Simulation summary

non-crystalline SiO2 with 4.1 surface OH groups per square nanometer, reaction [C2H3O2]* + RuCp2 → C5H5* + [C2H3O2]Ru(C5H5) (RuCp2 = bis(cyclopentadienyl)ruthenium) at a full inhibitor layer of acetic acid (bound by AcOH + OH* → C2H3O2* + H2O; 3.4 per nm²), slab cell with a surface area of 1.45 nm² by optB88-vdW//r2SCAN+rVV10 (remark: not checked against measurements; one patch of a glass that a learned potential made; the slab has a lower form) -> adsorbed-product state energy with respect to the isolated reactants 0.77 eV
splitting of chemisorbed SiH2I2 into adsorbed SiH2I and an iodine adatom on Si-terminated TaSi2(10-12) by optB88-vdW//rev-vdW-DF2 (remark: not checked against measurements; the surface itself rearranges) -> ΔE_rxn (species adsorbed separately) -0.91 eV